Formula & Case & Method & Remark & ε(0/-2) − E_VBM, a-La2O3 [eV] \\
\hline
interstitial O near the interface of amorphous La2O3 on amorphous SiO2 & 2.7 Å into the amorphous La2O3 from interface 1, bonded to 2 La + 1 O at charge 0, bonded to 3 La + 1 Si at charge -2 & TASK & one site in one model; includes a wider rearrangement of the stack; the defect moves or rebonds away from this site; not converged with the cell's size; the same calculation in HSE06 missed its lab check & 0.78 \\